Computed values

At the DFT-r2SCAN level, LaY15O24 (C2) shows a distance to the convex hull of 7 meV/atom, an E_coh of 7.20 eV per atom and a ρ of 5.09 g/cm3. According to DFT-HSE06, P on In's site in zinc-blende InP (F-43m) has a (2+/+) CTL above the VBM of 0.99 eV, a (2+/+) CTL below the CBM of 0.36 eV, a (+/0) CTL above the VBM of 1.08 eV and a (+/0) CTL below the CBM of 0.27 eV.